* La₂RhS (space group Cmcm, no. 63): r2SCAN+rVV10 lightness (L*) 73, CIELAB a* (+ red, − green) 2, CIELAB b* (+ yellow, − blue) 3, C*ab 4
* Sc₄GeSiC₂ (space group P6̄m2, no. 187): r2SCAN lightness (L*) 78, CIELAB a* (+ red, − green) 0.00, CIELAB b* (+ yellow, − blue) 5, C*ab 5
* Ca₄Pd₃Pt (space group P4/mmm, no. 123): r2SCAN lightness (L*) 86, CIELAB a* (+ red, − green) -1, CIELAB b* (+ yellow, − blue) 15, C*ab 15
* ScCu4Si2 (space group R-3m): r2SCAN lightness (L*) 69, CIELAB a* (+ red, − green) 20, CIELAB b* (+ yellow, − blue) 3, C*ab 21
* Mg₃Pd₂Zn₂Ga₄ (space group P3̄m1, no. 164): r2SCAN lightness (L*) 82, CIELAB a* (+ red, − green) 1, CIELAB b* (+ yellow, − blue) -6, C*ab 6
* Ag₄Au₂Sn₃ (space group C2/m, no. 12): r2SCAN lightness (L*) 85, CIELAB a* (+ red, − green) 1, CIELAB b* (+ yellow, − blue) 1, C*ab 1
* Zr₆InGa (space group Pm3̄, no. 200): r2SCAN lightness (L*) 82, CIELAB a* (+ red, − green) 2, CIELAB b* (+ yellow, − blue) 0.00, C*ab 2
* TiTaNb₂Mo (space group P2₁/m, no. 11): r2SCAN lightness (L*) 79, CIELAB a* (+ red, − green) 2, CIELAB b* (+ yellow, − blue) 2, C*ab 3
* Zr₃Rh₂AuZn₃ (space group P6̄2m, no. 189): r2SCAN lightness (L*) 80, CIELAB a* (+ red, − green) -4, CIELAB b* (+ yellow, − blue) 3, C*ab 5
* MgRuIn₄ (space group I4/mcm, no. 140): r2SCAN lightness (L*) 77, CIELAB a* (+ red, − green) -2, CIELAB b* (+ yellow, − blue) -1, C*ab 2
* YSc2Ag (space group Immm): r2SCAN lightness (L*) 77, CIELAB a* (+ red, − green) -2, CIELAB b* (+ yellow, − blue) 5, C*ab 5
* W₆AlGe (space group Pm3̄, no. 200): r2SCAN lightness (L*) 80, CIELAB a* (+ red, − green) -2, CIELAB b* (+ yellow, − blue) 1, C*ab 3
* Zr₄MnRu₃ (space group P4/mmm, no. 123): r2SCAN lightness (L*) 77, CIELAB a* (+ red, − green) 0.00, CIELAB b* (+ yellow, − blue) 3, C*ab 3
* NdCuGa₃ (space group I4mm, no. 107): r2SCAN lightness (L*) 82, CIELAB a* (+ red, − green) 0.00, CIELAB b* (+ yellow, − blue) 2, C*ab 2
* MoFe₂Ni₉ (space group P4/mmm, no. 123): r2SCAN lightness (L*) 86, CIELAB a* (+ red, − green) 1, CIELAB b* (+ yellow, − blue) 2, C*ab 2
* Ba2PdGa3Sn4 (space group P-4m2): r2SCAN lightness (L*) 79, CIELAB a* (+ red, − green) 1, CIELAB b* (+ yellow, − blue) -2, C*ab 2